Calculated properties

V3Pt/BAs (110) by r²SCAN with HSE06 band edges (remark: this method failed its lab check) => electron injection barrier 1.38 eV, hole injection barrier 0.38 eV